{"formula": "BaSrTi₂O₆", "sg": "#107", "case": "inner-shell 1s electrons of O atoms, reference: IrO2, in space group 136", "xc": "r2SCAN", "binding energy from the valence band top [eV]": 527.76, "binding energy shift [eV]": -2.24, "initial state part of the shift [eV]": -3.35, "screening part of the shift [eV]": 1.11}